formula; symmetry; case; method; remark; result
gas-phase dissociation Si(OH)(OEt)3 → Si(OEt)3 + OH; -; -; r²SCAN-D4//ωB97X-D3(BJ); not checked against measurements; bond dissociation energy D_0 5.62 eV
SiH2OCH(CH3)2* → CH3CH(CH3)O* + SiH2* on the Si-terminated C49-TiSi2(021) surface (a < c < b); -; -; rev-vdW-DF2; not checked against measurements; energy change of the surface reaction, each species adsorbed on its own -0.42 eV
NH2 on clean MgO(100); -; non-dissociative adsorption, θ = 0.71 nm⁻²; RPBE-D3//r²SCAN+rVV10; not checked against measurements; E_slab+ads − E_slab − E_ads,free -0.70 eV
polar dissociation of an isolated AsOBr3 molecule by electron impact to isomerized AsOBr2⁺ and Br⁻; -; -; ωB97M-V//ωB97X-D3(BJ); not checked against measurements; 0 K thermochemical threshold energy 7.76 eV
RuAl; Pm-3m; interstitial S; r²SCAN + defect scattering theory; not checked against measurements; dilute-limit defect resistivity per at.% 4.88 μΩ cm per at.%
gas-phase ion-pair formation e⁻ + Mo(EtCp)2H2 → Mo(EtCp)H2⁺ (rearranged) + EtCp⁻ + e⁻; -; -; r²SCAN-D4//ωB97X-D3(BJ); not checked against measurements; 0 K thermochemical threshold energy 9.61 eV
Al-on-Ir point defect in the 52.2° asymmetric (3 -4 0)//(2 -11 10) Σ75 grain boundary of IrAl (CsCl structure); -; antisites at 1.49 at./nm² in the lowest-energy distribution found; PBEsol + Landauer transport; "the same calculation in r2SCAN missed its lab check on pure metals' clean boundaries; includes any change in the boundary's own structure; may not be converged"; solute-induced increase in specific grain boundary resistance -1.12 fΩ m²
Si (Fd-3m) with Bi on 0.781% of the Si sites (3.9×10²⁰ cm⁻³); -; periodic array of neutral dopants, at the undoped r2SCAN lattice, no spin-orbit coupling; TASK on r²SCAN geometries; not checked against measurements; height of the Fermi level above the conduction band bottom 0.157 eV
pristine Co(0001); -; "surface Co atom (bonded to 9 Co, and to F of the adsorbate; 0.1 Å above the adsorbate-free surface's top heavy atom; one of 3 alike) beside intact adsorbed MoF6, adsorbed at an areal density of 1.19/nm²"; r²SCAN+rVV10; at best metastable, as a reacted form is lower; "lower end of the Co–Co bond-length range 2.43 Å; longest Co–Co bond 2.53 Å; r(Co_surf–F_ads) 2.03 Å"
amorphous gallium-zinc oxide (5:1 Ga:Zn); -; "H atom (neighbours Ga at 1.55 Å (which has 4 O), Ga at 1.86 Å (3 O); nearest O at 2.42 and 2.55 Å) at an O vacancy holding one H (charge -1; as H on metal; the missing O was bonded to 3 Ga; nearest metals Ga at 1.6 Å, Ga at 1.8 Å, Ga at 2.1 Å, Ga at 3.4 Å and Ga at 3.4 Å)"; r2SCAN meta-GGA; "such values missed their lab check, which had only other elements; a learned potential made the glass; metals trap two of the electrons, and in HSE06 such forms are almost never as stable as charge +1"; "²H quadrupole coupling C_Q (eQV_zz/h) 0.106 MHz; quadrupolar asymmetry 0.02"
amorphous-state HfF4; -; reaction Hf* + 4 F* + 3 SiCl4(g) → Hf vacancy + HfFCl3(g) + 3 SiFCl3(g) at a top Hf atom (originally bonded to 6 F), in-plane supercell area: 1.39 nm2; HSE06-D3(BJ)//r²SCAN+rVV10; "r2SCAN+rVV10 missed its lab check on which materials etch; one site of one small amorphous model"; ΔE_rxn per atom removed (overall reaction) 1.79 eV
chlorine-terminated Si(111) surface; -; "reaction P(SiH3)3(g) + Cl* → P(SiH3)2* + SiH3Cl(g) (exchange with a surface group; the two bonds swap partners) at a surface Si atom, computational cell spanning 1.15 nm^2"; HSE06-D3(BJ)//r²SCAN+rVV10 with a CCSD(T) cluster correction; not checked against measurements; "forward barrier from the adsorbed state 3.08 eV; transition-state energy relative to the separated reactants 2.66 eV; E_a,rev (from adsorbed products) 2.53 eV; overall barrier E_b (biggest climb from any state to a downstream state, up to and including desorption) 3.08 eV"